DFT results

Formula	Case	Theory	Remark	ΔZPE‡ (separated reactants → TS) [eV]	ZPVE correction to the adsorption energy before reaction [eV]
(2×1) Ge(100) with Cl on every dimer atom, one each	etch step (*Ge)2GeCl2 + Cl(g) → (*Ge)GeCl3 + *Ge• (Cl• breaking the Ge-Ge back bond; once the site has reacted with 1 Cl2), surface unit cell of 1.28 nm²	r²SCAN+rVV10	includes the strain of a crowded layer; without the halogen atom's spin-orbit coupling	0.01	0.01